Crystal & Symmetry & Case & Theory & Result & expt. \\
\hline
Ru₃OsAl₄ & Im3̄m, no. 229 & - & PET-OMAD-S (machine-learned potential) & vt (polycrystal) 3.289 km s⁻¹; Debye temperature ΘD from the average sound velocity 462.2 K & - \\
Ba₂Mg₄Bi₃As & Cm, no. 8 & - & DFT-PBEsol & vt (polycrystal) 2.085 km s⁻¹; Debye temperature ΘD from the average sound velocity 217.7 K; hole effective mass (harmonic mean over directions) 0.130 m0 & - \\
Ag₃Pb & Pm3̄m, no. 221 & - & DFT-PBE & vt (polycrystal) 1.171 km s⁻¹; Debye temperature ΘD from the average sound velocity 143.8 K & - \\
ZnHg₃Te₄ & P4̄3m, no. 215 & - & DFT-PBEsol & vt (polycrystal) 1.439 km s⁻¹; Debye temperature ΘD from the average sound velocity 150.2 K & - \\
Zn₂SSe & P3m1, no. 156 & (0001)-plane biaxial strain: -1% & DFT-PBEsol & vt (polycrystal) 2.500 km s⁻¹; Debye temperature ΘD from the average sound velocity 305.0 K & - \\
ScAl₃N₄ & Pm3̄m, no. 221 & - & PET-OMAD-S (machine-learned potential) & vt (polycrystal) 6.910 km s⁻¹; Debye temperature ΘD from the average sound velocity 1083 K & - \\
Li4HI3 & Pm-3m & - & DFT-PBEsol & vt (polycrystal) 2.077 km s⁻¹; Debye temperature ΘD from the average sound velocity 239.8 K & - \\
Ca₂SeS & P4/mmm, no. 123 & - & PET-OMAD-S (machine-learned potential) & vt (polycrystal) 3.293 km s⁻¹; Debye temperature ΘD from the average sound velocity 377.3 K & - \\
Li₂Zn₂AsP & P4̄m2, no. 115 & - & PET-OMAD-S (machine-learned potential) & vt (polycrystal) 3.296 km s⁻¹; Debye temperature ΘD from the average sound velocity 429.4 K & - \\
Sc3AlN4 & Imm2 & - & DFT-PBEsol & vt (polycrystal) 4.507 km s⁻¹; Debye temperature ΘD from the average sound velocity 649.6 K & - \\
ZrTa₂B₆ & R3̄m, no. 166 & - & DFT-PBE & vt (polycrystal) 4.627 km s⁻¹; Debye temperature ΘD from the average sound velocity 717.4 K & - \\
RbK₃Cl₄ & Pm3̄m, no. 221 & - & PET-OMAD-S (machine-learned potential) & vt (polycrystal) 2.041 km s⁻¹; Debye temperature ΘD from the average sound velocity 213.8 K & K0.75Rb0.25Cl (alloy, rock salt, Fm-3m): transverse speed of sound 1.986 km/s (300 K, Hill average from single-crystal constants, resonance), Debye temperature 207.1 K (300 K, from elastic constants, Hill average from single-crystal constants, resonance) \\
Cs₂HF & P4/mmm, no. 123 & - & DFT-PBEsol & vt (polycrystal) 1.490 km s⁻¹; Debye temperature ΘD from the average sound velocity 162.8 K & - \\
AlBP₂ & R3m, no. 160 & under uniaxial strain of +1.6% in the [0001] direction & DFT-PBEsol & vt (polycrystal) 5.285 km s⁻¹; Debye temperature ΘD from the average sound velocity 691.1 K & - \\
La₂PTe & P4/mmm, no. 123 & - & PET-OMAD-S (machine-learned potential) & vt (polycrystal) 1.770 km s⁻¹; Debye temperature ΘD from the average sound velocity 191.5 K & - \\
SrAg₃ & Pm3̄m, no. 221 & - & DFT-PBEsol & vt (polycrystal) 1.145 km s⁻¹; Debye temperature ΘD from the average sound velocity 137.8 K & - \\
B2NP & P-4m2 & -1% uniaxial strain along [001] & DFT-PBEsol & vt (polycrystal) 8.183 km s⁻¹; Debye temperature ΘD from the average sound velocity 1308 K & - \\
GaAlSb₂ & P4̄m2, no. 115 & - & DFT-PBEsol & vt (polycrystal) 2.485 km s⁻¹; Debye temperature ΘD from the average sound velocity 267.8 K & - \\
Zn₄TeO₃ & P4̄3m, no. 215 & - & PET-OMAD-S (machine-learned potential) & vt (polycrystal) 1.998 km s⁻¹; Debye temperature ΘD from the average sound velocity 273.2 K & - \\
Mo₃W & Fm3̄m, no. 225 & - & PET-OMAD-S (machine-learned potential) & vt (polycrystal) 2.798 km s⁻¹; Debye temperature ΘD from the average sound velocity 375.5 K & - \\
SrCa₃ & Pm3̄m, no. 221 & - & PET-OMAD-S (machine-learned potential) & vt (polycrystal) 1.989 km s⁻¹; Debye temperature ΘD from the average sound velocity 188.3 K & - \\
CaPbS₂ & P4/mmm, no. 123 & - & PET-OMAD-S (machine-learned potential) & vt (polycrystal) 2.421 km s⁻¹; Debye temperature ΘD from the average sound velocity 277.0 K & - \\
Hf₃TaC₄ & Pm3̄m, no. 221 & - & PET-OMAD-S (machine-learned potential) & vt (polycrystal) 3.580 km s⁻¹; Debye temperature ΘD from the average sound velocity 517.5 K & - \\
MgPb₃Se₄ & Pm3̄m, no. 221 & - & DFT (LDA) & vt (polycrystal) 2.061 km s⁻¹; Debye temperature ΘD from the average sound velocity 230.6 K & - \\